Simulation summary

crystal; symmetry; case; functional; remark; single-band carrier concentration at 295 K from the absolute value of the mean RH [×10²² cm⁻³]; μH/λ at 295 K (mean free path λ in nm) [cm²/(V s)]
CsCl-type LiAg; Pm-3m; r2SCAN structure; r²SCAN + Boltzmann transport with a constant mean free path; this method missed its lab check; 5.14; 1.25
Ir2Al9; P21/c; r2SCAN structure, axes a < b < c; r²SCAN + Boltzmann transport with a constant mean free path; this method missed its lab check; 2.48; 0.847
cubic LaOs4As12; #204; r2SCAN-optimized geometry; r²SCAN + Boltzmann transport with a constant mean free path; this method missed its lab check; 0.357; 5.59
LaIr3B2; P6/mmm; r2SCAN structure; r²SCAN + Boltzmann transport with a constant mean free path; "this method missed its lab check; so anisotropic that a polycrystal's value can lie far from the mean"; 1.97; 1.83
Heusler ScPd2In; -; r2SCAN-optimized geometry; PBEsol + Boltzmann transport with a constant mean free path; "the same calculation in r2SCAN missed its lab check; the lattice has imaginary phonons at 295 K in one or more functionals"; 6.15; 1.02
CoSn-type NiIn; -; r2SCAN-optimized geometry; LAK + Boltzmann transport with a constant mean free path; "the same calculation in r2SCAN missed its lab check; so anisotropic that a polycrystal's value can lie far from the mean"; 1.16; 3.94
Mg2Tl; P-62m; r2SCAN structure; PBEsol + Boltzmann transport with a constant mean free path; the same calculation in r2SCAN missed its lab check; 7.85; 0.553
cubic MoZn7; #225; r2SCAN-optimized geometry; PBEsol + Boltzmann transport with a constant mean free path; the same calculation in r2SCAN missed its lab check; 2.37; 1.50